{"formula": "MoF5* → MoF4* + F* on Mo(110) precovered with 10.7 Si/nm²", "case": "1.12 nm² cell", "xc": "harmonic transition-state theory on optB88-vdW//rev-vdW-DF2", "remark": "the same calculation in rev-vdW-DF2 missed its lab check on clean surfaces' barriers; may be too fast, as any rise to the separated fragments isn't counted", "log10 of the reaction probability per collision from the gas (300 °C)": 0.0}
{"formula": "the reaction H2O* → OH* + H* on Ru(0001) precovered with 3.1 Me-amd per nm²", "case": "1.59 nm² cell, Me-amd: N,N'-dimethylacetamidinate", "xc": "harmonic transition-state theory on rev-vdW-DF2", "remark": "this method missed its lab check on clean surfaces' barriers; any barrier to entering the layer is left out", "log10 of the reaction probability per collision from the gas (300 °C, if the layer doesn't block it)": -2.1}
{"formula": "splitting of adsorbed O2 into 2 adsorbed oxygen atoms on the iridium (211) surface carrying 1.8 CH2CHCH2 species per square nanometer", "case": "1.09 nm² cell", "xc": "harmonic transition-state theory on r2SCAN+rVV10//rev-vdW-DF2", "remark": "the same calculation in rev-vdW-DF2 missed its lab check on clean surfaces' barriers; any barrier to entering the layer is left out; no saddle was found on the path", "log10 of the reaction probability per collision from the gas (300 °C, if the layer doesn't block it)": 0.0}
{"formula": "reaction RhCp(CO)2* → RhCp(CO)* + CO* on Rh(211) precovered with 1.7 (Cp) per nm²", "case": "1.78 nm² cell", "xc": "harmonic transition-state theory on r2SCAN+rVV10//rev-vdW-DF2", "remark": "the same calculation in rev-vdW-DF2 missed its lab check on clean surfaces' barriers; the layer rearranges into a higher form than its reference, and a lower one may exist; the search may have missed a lower arrangement of the layer; the slab's lower magnetic state isn't used; may be too fast, as any rise to the separated fragments isn't counted", "log10 of the reaction probability per collision from the gas (300 °C, if the layer doesn't block it)": 0.0}